Calculated properties

At the DFT (PBEsol) level, monoclinic As1 Nb3 P2 (space group Cm, No. 8) shows a density of states within about 0.4 eV of the Fermi level of 0.267 states/eV per atom.
In the lab, ZrSiO4 (I41/amd) shows a formation enthalpy of -486 kcal/mol (zircon, 298 K). According to DFT (PBE), zircon-type ZrSiO₄ has a formation energy of -3.1 eV per atom.
According to DFT (PBEsol), a (001)-oriented rock-salt yttrium bismuthide surface (space group Fm3̄m, No. 225) (15.6 Å film) has a work function of 4.1 eV.
At the DFT-LDA level, a neutral Se-site vacancy (site 1 of 3) in trigonal Mo3 Nb1 S5 Se3 (space group P3m1, No. 156) (36-atom cell, from the pure elements) (remark: doubtful: it includes the strain energy of another functional's geometry) shows a formation energy of 3.0 eV.
According to DFT (PBEsol), the (001) surface of MoSi2-type AlAu2 (space group I4/mmm) (8.8 Å film) has a work function of 4.8 eV.
At the DFT (PBEsol) level, a (010)-oriented monoclinic Ba2 La1 O6 Ta1 surface (space group C2/m, No. 12) (9.1 Å film) shows a surface energy of 1.2 J/m².
At the SevenNet-l3i5 (machine-learned potential) level, monoclinic N2 O1 Si1 Ti1 (space group P2₁, No. 4) shows a shear modulus (Hill average) of 43.03 GPa, a Young's modulus (Hill average) of 114.4 GPa, a highest zone-centre vibration of the computed cell of 919.6 cm⁻¹, a Poisson's ratio (Hill average) of 0.329, a longitudinal speed of sound in a polycrystal of 7.815 km/s and a transverse speed of sound in a polycrystal of 3.945 km/s.
At the DFT (PBEsol) level, substitutional Ta on the Lu site in MgZn2-type LuOs₂ (25% Ta) shows a lattice constant a of 5.184 Å, a lattice constant c of 8.583 Å, a mean distance from the doped site to its 16 nearest neighbours of 3.073 Å and a change in volume per atom of -2.245 %.